Computed values

PET-OMat-S (machine-learned potential) predicts that B substituting for C in HfZrC2 in R-3m (1 out of 32) has a substitution energy E_sub of 1.3 eV.